largely disordered ScTa electrode on amorphous HfO₂; r2SCAN meta-GGA (remark: a learned potential made the glass); vacuum work function of the electrode cleaved from the insulator 3.435 eV; unrelaxed work of separation 4.105 J/m2
crystalline TiC electrode on amorphous HfO₂, with 7 O/nm² at the interface; r2SCAN meta-GGA (remark: a learned potential made the glass); vacuum work function of the electrode cleaved from the insulator 5.330 eV
largely disordered LaRu electrode on amorphous HfO₂, with 4.5 O/nm² at the interface; r2SCAN meta-GGA (remark: a learned potential made the glass); vacuum work function of the electrode cleaved from the insulator 2.946 eV
Hf₃Sn electrode on amorphous HfO₂; r2SCAN meta-GGA (remark: a learned potential made the glass); vacuum work function of the electrode cleaved from the insulator 3.635 eV; unrelaxed work of separation 3.055 J/m2